DFT results

* TiO₂ in the rutile structure with La on 2 of the Ti sites and 1 O site left vacant in 8 formula units, lowest arrangement found, (101) film clamped to the lattice of SnO2, space group P1, the ideal rutile cell's axes, single domain at 0 K and fixed strain: PBEsol (remark: the same calculation in r2SCAN+rVV10 missed its lab check; the rutile cell is probably only metastable; the rutile cell is partly reconstructed; for one orientation of the dopants; undoped rutile TiO2 comes out much too soft) smallest principal component of the static permittivity tensor 15.6, median eigenvalue of the static permittivity tensor εs 24.4, static dielectric constant κ along the highest-permittivity principal axis 31.2
* rutile TiO₂ codoped with 2 Y_Ti and 1 W_Ti per 8 f.u., lowest arrangement found, stress-free, space group Imm2, the ideal rutile cell's axes a ≤ b, single domain at 0 K and fixed strain: r2SCAN+rVV10 with PBEsol's Born charges and ε∞ (remark: this method missed its lab check; the cell is polar, so this may be a frozen ferroelectric's response; undoped rutile TiO2 comes out much too soft) smallest principal component of the static permittivity tensor 18.2, median eigenvalue of the static permittivity tensor εs 38.1, static dielectric constant κ along the highest-permittivity principal axis 79.7
* perovskite modification of LaAlO₃, (001) film at +2% biaxial strain, space group Imma, pseudocubic axes a ≤ b, single domain at 0 K and fixed strain: r2SCAN+rVV10 with PBEsol's Born charges and ε∞ (remark: not checked against measurements) smallest principal component of the static permittivity tensor 24.0, median eigenvalue of the static permittivity tensor εs 28.7, static dielectric constant κ along the highest-permittivity principal axis 34.9
* rutile TiO₂ codoped with 1 Y_Ti and 1 Ta_Ti per 16 f.u., lowest arrangement found, stress-free, space group Cm, the ideal rutile cell's axes a ≤ b, single domain at 0 K and fixed strain: r2SCAN+rVV10 with PBEsol's Born charges and ε∞ (remark: this method missed its lab check; the rutile cell can't hold a distortion that may lower it; a very soft mode makes the permittivity uncertain along one axis; functionals disagree on how polar it is; the cell is polar, so this may be a frozen ferroelectric's response; undoped rutile TiO2 comes out much too soft) smallest principal component of the static permittivity tensor 237, median eigenvalue of the static permittivity tensor εs 309, static dielectric constant κ along the highest-permittivity principal axis 620